Computed values

Crystal & Symmetry & Theory & Electron effective mass [electron masses] \\
\hline
Na₂UO₂(BO₃) & Cmcm, No. 63 & r2SCAN+U & 8.20 \\